## AgCd4P11 (space group F-43m)
r²SCAN results
total magnetic moment per atom: 0.00 μB/atom